First-principles data

compound & space group & system & theory & computed energy gap [eV] & observed \\
\hline
Pb$_2$CaB$_2$Se$_6$ & C2/m & - & r2SCAN0 & 2.38 & - \\
ScHf2VC4 & P2/m & -4.5% biaxial strain in the (010) plane, other dimensions held & r2SCAN & 0.00 & - \\
Sr$_3$PbSn$_2$O$_9$ & P-3m1 & - & HSEsol & 1.75 & - \\
TiIr & Pm-3m & 12 GPa & HSE06 & 0.00 & TiIr (phase not stated) at ambient pressure: band gap 0 eV (a metal, no gap) \\